Simulation summary

With r²SCAN+rVV10, we obtain for Al2SnO4 [Ama2, orthorhombic] an incompressibility of 71 GPa.

With r2SCAN, we obtain for Sr2Bi [I4/mmm, tetragonal] a theoretical band-gap energy of 0.00 eV.